Calculations on InGaPAs [Pmm2] (+1% biaxial strain in the (100) plane) with r2SCAN yield a theoretical smallest direct gap of 0.572 eV.
Experiment gives unstrained MgSiO3 (enstatite, Pbca) a band gap of 8.8 eV (300 K, normal-incidence specular reflectance). With PBE+D3(BJ), we obtain for MgSiO3 [R32] (-1.2% uniaxial strain along [1-100]) a theoretical smallest direct gap of 5.126 eV.
With B3LYP, we obtain for NaScF4 [R-3m] a theoretical smallest direct gap of 8.905 eV.
Calculations on AlTaO4 [P-4m2] (at 12 GPa) with GW (G₀W₀@PBE) yield a theoretical smallest direct gap of 4.774 eV.
Calculations on Cs2S3 [Cmc21] (+1% biaxial strain in the (010) plane) with PBEsol yield a theoretical smallest direct gap of 1.324 eV.
Calculations on SeS [C2] (C2 order with 100% unlike pairs) with optB86b-vdW yield a theoretical smallest direct gap of 1.201 eV.
With TPSS, we obtain for InAlSb2 [P-4m2] (-0.75% biaxial strain in the (001) plane) a theoretical smallest direct gap of 0.590 eV.
With PBE, we obtain for Sc3InAlN5 [Imm2] (+1.5% biaxial strain in the (001) plane, other dimensions held) a theoretical smallest direct gap of 1.281 eV.